## α-cristobalite SiO₂(101) slab with single (Q3) silanols at a coverage of 4.9 nm⁻², N atom (in C6H19N3Sb; bonded to H, 2 C and Sb) of reacted Sb(NMe2)3 (turned into C6H19N3Sb (with H from the slab, on O)), 0.61 nm⁻² coverage
PBEsol ΔSCF on r²SCAN+rVV10 geometries results
remark: not checked against measurements; other products may be lower; less sure, as electrons probably drifted into a level that the hole pulls down
core-level N 1s binding-energy shift (relative to N bonded to 2 C and Sb in gaseous Sb(NMe2)3): 2.40 eV

## Ru(0001) fully covered with fcc-site H, N atom (in C6H19N2Si, which has no bond to the surface; bonded to 2 C and Si) of reacted SiMe2(NMe2)2 (turned into C6H19N2Si (with H from the slab, with no bond to the surface)), 0.99 nm⁻² coverage
r²SCAN ΔSCF on r²SCAN+rVV10 geometries results
remark: not checked against measurements; other products may be lower; the hole is probably overscreened in this small cell; a charge-transfer final state, so the main line may lie higher
EB(N 1s) + Φ(adsorbate-free surface) − EB(N 1s, N bonded to 2 C and Si in SiMe2(NMe2)2 gas): 1.77 eV
final-state (screening) part of the N 1s shift (relative to N bonded to 2 C and Si in gaseous SiMe2(NMe2)2, after adding the adsorbate-free surface's work function): -1.07 eV

## β-Si₃N₄ (P6₃/m, #176), silicon-site iridium (Ir_Si), charge +1, atom: N with 2 Si at 1.74 to 1.76 Å and 1 Ir at 1.84 Å, 1.8 Å from the defect
r²SCAN ΔSCF results
remark: such values missed their lab check
N 1s BE shift referenced to the same crystallographic site in the pristine host: 1.28 eV
N 1s core-level binding energy shift relative to the average over N sites in the perfect crystal: 0.98 eV
initial-state term of ΔEB(N 1s) (defective minus perfect crystal, same site): 2.27 eV
final-state contribution to the N 1s core-level shift relative to the same site in the perfect crystal: -0.99 eV

## 2H-AlN, nitrogen-site carbon neighboring a nitrogen vacancy (C_N–V_N), charge +2, atom: N with 5 Al at 1.93 to 2.20 Å, 4.8 Å from the defect
r²SCAN ΔSCF results
remark: such values missed their lab check
binding-energy shift of the N 1s photoemission peak from its position in the defect-free material: 1.40 eV
initial-state contribution to the N 1s core-level shift relative to the perfect crystal: 1.53 eV
ΔEB(N 1s) due to final-state effects (vs. the pristine host): -0.13 eV

## InGaZnO₄ (amorphous, 6.9 surface OH per nm²), N atom (bonded to 2 C and Si, and to Ga of the surface) of intact adsorbed SiH(NMe2)3, 0.86 nm⁻² coverage
PBEsol ΔSCF on r²SCAN+rVV10 geometries results
remark: not checked against measurements; one small patch, and a learned potential made the glass; the surface is metastable, as it has a lower form; at best metastable, as a reacted form is lower
shift in nitrogen 1s binding energy from that of nitrogen bonded to 2 C and Si in tris(dimethylamino)silane vapour: 0.28 eV

## SiO₂ over Si₃N₄ (model #2), N atom (bonded to 4 Si at 1.80 to 2.03 Å; 2.0 Å from the defect's centre; 5.5 Å into the amorphous Si3N4 from the interface) at a Si dangling bond (backed by three N) (charge +1; 6.4 Å into the amorphous Si3N4 from the interface) in a stack
r²SCAN ΔSCF on HSE06 geometries results
remark: atoms' shifts narrowly missed their lab check; one small model of the interface
N 1s CLS vs. mean BE inside defect-free a-Si₃N₄: 2.03 eV

## bare W(110), N atom (in C6H17N3Si; bonded to 2 C and Si) of reacted SiH(NMe2)3 (split into C6H18N3Si (on W) and H (on W)), coverage 0.88 per nm²
PBEsol ΔSCF on r²SCAN+rVV10 geometries results
remark: not checked against measurements; other products may be lower; the hole is probably overscreened in this small cell
shift in nitrogen 1s binding energy from that of nitrogen bonded to 2 C and Si in tris(dimethylamino)silane vapour, on adding the work function of the surface without the adsorbate: -0.31 eV

## commensurately strained Al₀.₂₅Ga₀.₇₅N on (0001) GaN, N atom (bonded to 1 Al at 1.90 Å and 3 Ga at 1.95 Å; 0.9 Å into the GaN from the interface at the N face (000-1) of GaN) in a stack
PBEsol ΔSCF on HSE06 geometries results
remark: atoms' shifts narrowly missed their lab check; one small model of the interface; the alloy is an ordered stand-in
ΔEB(N 1s) referenced to the average line position inside the GaN: -0.12 eV
N 1s BE shift due to initial-state effects, relative to the average BE inside the GaN: -0.25 eV
N 1s final-state shift vs. the mean BE inside the GaN layer: 0.13 eV

## Cl/Si(100)-(2×1) (1 ML, one Cl per dimer atom), N atom (bonded to 2 C, and to Si of the surface) of intact adsorbed imidazole, 0.85 nm⁻² coverage
r²SCAN ΔSCF on r²SCAN+rVV10 geometries results
remark: not checked against measurements; a bond of the surface opens
core-level N 1s binding-energy shift (relative to N bonded to 2 C in gaseous imidazole): 1.98 eV
initial-state part of the N 1s shift (relative to N bonded to 2 C in gaseous imidazole): 4.17 eV
final-state (screening) part of the N 1s shift (relative to N bonded to 2 C in gaseous imidazole): -2.19 eV

## HfO₂ (amorphous, 6.7 surface OH per nm²), N atom (bonded to 2 C and Hf; accepting an H bond from O) of intact adsorbed Hf(NMe2)4, 0.84 nm⁻² coverage
PBEsol ΔSCF on r²SCAN+rVV10 geometries results
remark: not checked against measurements; one small patch, and a learned potential made the glass; at best metastable, as a reacted form is lower; a bond of the surface opens
core-level shift (CLS) of N 1s referenced to the N atom with 2 C and one Hf as nearest neighbors in an isolated Hf(NMe2)4 molecule: -0.31 eV

## uncovered (111) face of copper, N atom (bonded to 2 O) of intact adsorbed NO2, 1.14 nm⁻² coverage
PBEsol ΔSCF on r²SCAN+rVV10 geometries results
remark: not checked against measurements
work-function-corrected N 1s binding energy shift vs. N with 3 bonded H neighbours in NH₃ vapour (Φ of the adsorbate-free surface added): 0.02 eV

## clean NiAl(110) slab, N atom (bonded to 2 C and Si) of intact adsorbed SiH(NMe2)3, 1.08 nm⁻² coverage
r²SCAN ΔSCF on r²SCAN+rVV10 geometries results
remark: not checked against measurements; at best metastable, as a reacted form is lower; the hole is probably overscreened in this small cell; a charge-transfer final state, so the main line may lie higher
shift in nitrogen 1s binding energy from that of nitrogen bonded to 2 C and Si in tris(dimethylamino)silane vapour, on adding the work function of the surface without the adsorbate: 1.29 eV
final-state (screening) part of the N 1s shift (relative to N bonded to 2 C and Si in gaseous SiH(NMe2)3, after adding the adsorbate-free surface's work function): -1.16 eV

## SiO₂ on polar-face GaN, N atom (bonded to 4 Ga at 1.91 to 2.08 Å; 2.3 Å from the defect's centre; 3.3 Å into the GaN from the interface at the N face (000-1) of GaN) at interstitial H (charge -1; 2.0 Å into the GaN from the interface at the N face (000-1) of GaN) in a stack
r²SCAN ΔSCF on HSE06 geometries results
remark: atoms' shifts narrowly missed their lab check; one small model of the interface
N 1s binding energy shift with respect to the same atom without the defect: -0.78 eV

## clean TiN(100) slab, N atom (in C4H12NSi; bonded to 2 C and Si, and to Ti of the surface) of the adsorbed product of the step SiMe2(NMe2)2 → SiMe2(NMe2)* + NMe2*, 0.86 nm⁻² coverage
PBEsol ΔSCF on r²SCAN+rVV10 geometries results
remark: not checked against measurements; the product may have lower forms; the hole is probably overscreened in this small cell
EB(N 1s) + Φ(adsorbate-free surface) − EB(N 1s, N bonded to 2 C and Si in SiMe2(NMe2)2 gas): -1.39 eV

## α-GaN, gallium-site gold (Au_Ga), charge -2, atom: N with 3 Ga at 1.87 Å and 1 Au at 2.31 Å, 2.3 Å from the defect
r²SCAN ΔSCF results
remark: such values missed their lab check
binding-energy shift of the N 1s photoemission peak from its position in the defect-free material: -1.73 eV
initial-state contribution to the N 1s core-level shift relative to the perfect crystal: -1.58 eV
ΔEB(N 1s) due to final-state effects (vs. the pristine host): -0.15 eV

## uncovered (110) face of molybdenum, N atom (bonded to 2 C and Ti) of intact adsorbed Ti(NMe2)4, 0.89 nm⁻² coverage
RPBE ΔSCF on r²SCAN+rVV10 geometries results
remark: not checked against measurements; the hole is probably overscreened in this small cell; a charge-transfer final state, so the main line may lie higher
N 1s BE shift vs. N bonded to 2 C and Ti in Ti(NMe2)4(g) (adsorbate-free surface WF added): -0.33 eV